Calculated properties

- pristine Rh(111) surface, reaction MoCl4* → MoCl3* + Cl* (further dissociation; following MoCl5 → MoCl4* + Cl*; the grafted Mo is bonded to three Rh of the surface), 0.99 nm² cell: r2SCAN+rVV10 (remark: r2SCAN+rVV10's magnetism here may be an artefact) Bader charge of the reacting Rh atom at the transition state 0.05 e, Bader charge of the reacting Mo atom at the transition state 1.41 e, Bader charge of the reacting Cl atom at the transition state -0.46 e